{"formula": "tetragonal Bi3Au2La5Sb2(001)", "sg": "I4/mmm", "xc": "r²SCAN", "remark": "on the LaSb side of (001), next to La and Sb", "activation barrier Ea for H2(ads) dissociation calculated with the r2SCAN functional [eV]": 1.04, "r2SCAN H2(g) dissociative chemisorption barrier [eV]": 0.92, "ETS(H2 dissociation, r²SCAN) [eV]": 0.92}